Computed values

## tetragonal Ga2LaSc (P4/mmm)
PET-MAD-S 1.6 (machine-learned potential) results
C11: 52.26 GPa
C12: 69.09 GPa
C13: 51.40 GPa
C33: 101.1 GPa
C44: 34.95 GPa

## (10-10) hexagonal EuHgPb surface (P63mc), 17.2-Å-thick slab
DFT-HSE06 results
remark: doubtful
near-Fermi-level density of states (DOS, window half-width ≈ 0.2 eV): 0.263 states/eV per atom